Crystal, Space group, Method, Result
AuSe4S2Cl2, "P-1, #2", r2SCAN+rVV10, Cl 3p PDOS per atom integrated over occupied states 5.5; band center ε_3p − E_VBM of occupied Cl states -3.05 eV
Cs2EuSnCl6, "Fm-3m, #225", r2SCAN+rVV10, Sn 5s PDOS per atom integrated over occupied states 1.8; band center ε_5s − E_VBM of occupied Sn states -6.94 eV; Sn 5p PDOS per atom integrated over occupied states 1.1; band center ε_5p − E_VBM of occupied Sn states -6.46 eV; Cl 3p PDOS per atom integrated over occupied states 5.5; band center ε_3p − E_VBM of occupied Cl states -5.30 eV
Ti5Ga, "P-62m, #189", r²SCAN, Ti 3d PDOS per atom integrated over occupied states 2.9; centroid of the occupied Ti 3d PDOS (EF = 0) -1.34 eV; Ga 4s PDOS per atom integrated over occupied states 1.2; centroid of the occupied Ga 4s PDOS (EF = 0) -7.02 eV; Ga 4p PDOS per atom integrated over occupied states 2.7; centroid of the occupied Ga 4p PDOS (EF = 0) -2.73 eV
ordered BaHf0.5Ti0.5O3, "Fm-3m, #225", r²SCAN, O 2p PDOS per atom integrated over occupied states 5.1; band center ε_2p − E_VBM of occupied O states -1.87 eV
MnCuZn2, "Fm-3m, #225", r²SCAN, Mn 3d PDOS per atom integrated over occupied states 5.8; centroid of the occupied Mn 3d PDOS (EF = 0) -3.19 eV; Cu 3d PDOS per atom integrated over occupied states 9.8; centroid of the occupied Cu 3d PDOS (EF = 0) -3.36 eV; Zn 3d PDOS per atom integrated over occupied states 10; centroid of the occupied Zn 3d PDOS (EF = 0) -7.73 eV
MgMnCu4, "F-43m, #216", r²SCAN, Mn 3d PDOS per atom integrated over occupied states 5.5; centroid of the occupied Mn 3d PDOS (EF = 0) -3.52 eV; Cu 3d PDOS per atom integrated over occupied states 9.8; centroid of the occupied Cu 3d PDOS (EF = 0) -3.20 eV
RbIn2GaI8, "P-3, #147", r2SCAN+rVV10, Rb 4p PDOS per atom integrated over occupied states 6.0; band center ε_4p − E_VBM of occupied Rb states -11.14 eV; In 5s PDOS per atom integrated over occupied states 1.1; band center ε_5s − E_VBM of occupied In states -6.43 eV; In 5p PDOS per atom integrated over occupied states 1.7; Ga 4s PDOS per atom integrated over occupied states 1.9
Co9Si4B2, "I-42m, #121", r²SCAN, Co 3d PDOS per atom integrated over occupied states 7.9; centroid of the occupied Co 3d PDOS (EF = 0) -2.31 eV; Si 3p PDOS per atom integrated over occupied states 2.9; centroid of the occupied Si 3p PDOS (EF = 0) -4.63 eV; B 2p PDOS per atom integrated over occupied states 2.7; centroid of the occupied B 2p PDOS (EF = 0) -5.32 eV
SmNbO4, C2/c, r²SCAN, Sm 5d PDOS per atom integrated over occupied states 1.1; band center ε_5d − E_VBM of occupied Sm states -2.78 eV; Nb 4d PDOS per atom integrated over occupied states 2.6; band center ε_4d − E_VBM of occupied Nb states -3.31 eV; O 2p PDOS per atom integrated over occupied states 4.8; band center ε_2p − E_VBM of occupied O states -2.02 eV
K2AgTaTe4, Fddd, r2SCAN+rVV10, Te 5s PDOS per atom integrated over occupied states 1.8; band center ε_5s − E_VBM of occupied Te states -10.54 eV; Te 5p PDOS per atom integrated over occupied states 4.6; band center ε_5p − E_VBM of occupied Te states -1.95 eV
LaTiF6, Immm, r2SCAN+U, La 5d PDOS per atom integrated over occupied states 0.8; band center ε_5d − E_VBM of occupied La states -6.28 eV; La 4f PDOS per atom integrated over occupied states 0.2; band center ε_4f − E_VBM of occupied La states -5.67 eV; Ti 3d PDOS per atom integrated over occupied states 1.9; band center ε_3d − E_VBM of occupied Ti states -3.66 eV
LaIr2SnGe, P4/nmm, r²SCAN, Ge 4p PDOS per atom integrated over occupied states 2.7; centroid of the occupied Ge 4p PDOS (EF = 0) -3.55 eV
Dy3Rh3Ga8, Immm, r²SCAN, Dy 5d PDOS per atom integrated over occupied states 2.1; centroid of the occupied Dy 5d PDOS (EF = 0) -2.66 eV; Rh 4d PDOS per atom integrated over occupied states 8.3; centroid of the occupied Rh 4d PDOS (EF = 0) -2.61 eV; Ga 4s PDOS per atom integrated over occupied states 1.0; centroid of the occupied Ga 4s PDOS (EF = 0) -6.96 eV
Ag2CuHF6, "Pmn21, #31", r2SCAN+U, F 2p PDOS per atom integrated over occupied states 5.7; band center ε_2p − E_VBM of occupied F states -4.03 eV
TaMnGe, "Pnma, #62", r²SCAN, Ge 4p PDOS per atom integrated over occupied states 3.2; centroid of the occupied Ge 4p PDOS (EF = 0) -4.23 eV
K2AuAs, "Cmcm, #63", r2SCAN+rVV10, As 4p PDOS per atom integrated over occupied states 4.4; band center ε_4p − E_VBM of occupied As states -1.60 eV